First-principles data

Q: What does r²SCAN with HSE06 band edges give for a strontium vacancy defect in Sr4Zr3TiO12 in P-1 (2i site at (0.0, 0.48, 0.74), under the growth conditions most favorable for the defect) (remark: further charges may be stable)?
A: The formation energy at the VBM for charge state +2 is 2.57 eV, the formation energy at the VBM for charge state +1 is 3.17 eV, the formation energy at the VBM for charge state 0 is 3.60 eV and the formation energy at the VBM for charge state -2 is 5.46 eV.

Q: What does r²SCAN with HSE06 band edges give for calcium-site lanthanum in Ca2BiGaO6 in P21/c (equilibrated with the crystal's decomposition phases) (remark: further charges may be stable)?
A: The formation energy at the VBM for charge state +1 is -1.80 eV and the formation energy at the VBM for charge state 0 is 0.92 eV.

Q: What does r²SCAN with HSE06 band edges give for Zr on Sc's site in wolframite-type ScTaO4 in P2/c (in the growth that favours it most)?
A: The formation energy at the VBM for charge state +1 is -4.30 eV, the formation energy at the VBM for charge state 0 is 0.77 eV and the formation energy at the VBM for charge state -1 is 6.38 eV.

Task: estimate the r²SCAN with HSE06 band edges result for a sulfur vacancy defect in Ag2CdSiSe2S2 in C2 (growth conditions most conducive to defect formation).
Answer: formation energy at the VBM for charge state +2 0.99 eV, formation energy at the VBM for charge state +1 1.92 eV, formation energy at the VBM for charge state 0 1.63 eV, formation energy at the VBM for charge state -1 3.14 eV and formation energy at the VBM for charge state -2 5.00 eV